DFT results

We ran PBE+D3(BJ) on a neutral vacant W site (Va_W) (site 2 of 3) in W3NbS8 (space group Pmm2) (simulation box of 24 atoms) and found that its density of states within about 0.4 eV of the Fermi level is 0.242 states/eV per atom.

We ran PBEsol on substitutional Ta on the Re site (Ta_Re) in ReIrLi2O6 (space group R3) (1 of 4 replaced) and found that its lattice constant a is 5.070 Å, its lattice constant c is 13.39 Å, its mean distance from the doped site to its 6 nearest neighbours is 1.969 Å and its change in volume per atom is 0.933 %.

When a (10-11) thin film of Ti2O (~11 Å thick) is calculated with HSE06 (remark: doubtful: this k-mesh is coarse for a metal), the work function is 3.43 eV.

We ran optB88-vdW on MoNbS3Se (space group P3m1) and found that its density of states within about 0.4 eV of the Fermi level is 0.362 states/eV per atom.

We ran HSE06 on a 2D form of Bi6Te6SeS2 and found that its ionization potential is 5.97 eV.

When HfCu2P2 (space group P-3m1) is calculated with WC, the density of states within about 0.4 eV of the Fermi level is 0.149 states/eV per atom.

When a (100)-oriented Ga3AsP2 surface (space group Cmc21) (5.8 Å thick film) is calculated with PBEsol, the mean distance to the nearest neighbour is 2.339 Å, the distance between the film's outermost nuclei is 4.268 Å and the shortest distance between two atoms is 2.299 Å.

We ran LAK on a 2D form of InTe (space group R3m) (1-layer) and found that its electron affinity is 3.57 eV.

We ran mBJ on substitutional Ge on the Bi site (Ge_Bi) in Al2BiScO6 (space group R3) (1 of 4 replaced) and found that its calculated gap between filled and empty levels is 1.432 eV.

We ran AM05 on the (010) surface of C54 TiSi2 (space group Fddd) (8.3 Å film) (remark: doubtful: it includes the strain energy of another functional's geometry) and found that its surface energy is 2.24 J/m2.

We ran PBE on a (110)-oriented HfV2Si surface (space group Fm-3m) (4.3 Å thick film) (remark: doubtful) and found that its work function is 3.70 eV.

When substitutional Zr on the Hf site (Zr_Hf) (4-fold site) in Hf3Ge2 (space group P4/mbm) (8.33% Zr doping) is calculated with r²SCAN, the density of states within about 0.4 eV of the Fermi level is 0.577 states/eV per atom.

We ran PET-OMat-S (machine-learned potential) on a neutral interstitial H atom (H_i) in GaMgN (space group P4/nmm) (24-atom cell, chemical potentials of the pure elements) and found that its formation energy is 0.25 eV.

When W substituting for Ti in TiCoGa5 (space group P4/mmm) (1 in 4) is calculated with LDA, the density of states within about 0.4 eV of the Fermi level is 0.522 states/eV per atom.

When La2SbBi (space group R-3m) is calculated with PET-OMat-S (machine-learned potential), the shear modulus (Hill average) is 24.35 GPa, the Young's modulus (Hill average) is 62.40 GPa, the elastic constant C11 is 78.56 GPa, the elastic constant C12 is 26.26 GPa, the elastic constant C13 is 38.01 GPa and the elastic constant C33 is 66.60 GPa.

When a (001)-oriented rutile HfO2 surface (4.8 Å thick film) is calculated with HSE06@PBE, the calculated band gap is 4.10 eV. Experimentally, bulk HfO2 (amorphous) has a band gap of 5.7 eV (electron energy loss spectroscopy).

We ran WC on a (001)-oriented rock salt BiLu surface (6.1 Å thick film) (remark: doubtful: it includes the strain energy of another functional's geometry) and found that its surface energy is 0.60 J/m2.

When W substituting for Hf in HfZrC (space group Pmn21) (1 in 8) is calculated with r²SCAN, the lattice constant a is 3.355 Å, the lattice constant b is 5.431 Å, the lattice constant c is 5.416 Å, the mean distance from the doped site to its 3 nearest neighbours is 2.151 Å and the change in volume per atom is -1.940 %.

When a 2D form of HfSSe (space group P21/m) (layer count 2) is calculated with LDA, the calculated band gap is 0.54 eV.

We ran PBE on a 2D form of PtTe2 and found that its electron affinity is 4.01 eV.

We ran PBEsol on the (11-20) surface of TaC (space group P63mc) (6.9 Å film) (remark: doubtful: it includes the strain energy of another functional's geometry) and found that its surface energy is 2.50 J/m2. As measured, TaC (phase not stated) has a mean surface energy of 1.29 J/m² (1373 K).

We ran HSE06@PBE on a 2D form of BN (space group P-6m2) (layer count 4) (remark: doubtful) and found that its electron affinity is 1.00 eV. When BN (cubic, F-43m) is measured, the electron affinity is -0.3 eV.

We ran PBEsol on the (0001) surface of hexagonal diamond Sn (space group P63/mmc) (15.1 Å film, hydrogen-capped) and found that its surface energy relative to the bulk and H2 molecules is 0.374 J/m².

When AlInCu (space group Amm2) is calculated with PET-OMAD-S (machine-learned potential), the bulk modulus is 85 GPa.

When Ge3N4 (space group I-43d) is calculated with AM05, the calculated widest gap near the Fermi level is 1.531 eV and the calculated gap between filled and empty levels is 1.531 eV.

When a (111)-oriented fcc Sc surface (8.1 Å thick film) is calculated with LDA, the surface energy is 1.50 J/m2.

We ran PET-OMAD-S+D3(BJ) (machine-learned potential) on a 2D form of As2Se3 (space group C2/m) (1-layer) and found that its cleavage energy is 0.81 J/m2.

When NbWSi4 (space group I41/amd) is calculated with PBEsol, the lattice constant a is 4.568 Å, the lattice constant c is 15.96 Å, the density is 7.759 g/cm³, the mean distance to the nearest neighbour is 2.642 Å and the shortest distance between two atoms is 2.641 Å.

When Nb4CNS2 (space group P-3m1) is calculated with PBE, the volume is 13.7 Å³/atom.

We ran PBE on substitutional Ag on the Zn site (Ag_Zn) in cubic perovskite ZnKF3 (space group Pm-3m) (1 of 8 replaced) and found that its net spin moment of the cell is 1 μB and its largest spin moment on one atom is 0.460 μB.

We ran PBEsol on a 2D form of Sb2STe2 (remark: doubtful) and found that its electron affinity is 4.88 eV.

When GaIn2AlAs4 (space group P-42m) is calculated with PET-OMAD-S+D3(BJ) (machine-learned potential), the formation energy is -0.20 eV/atom.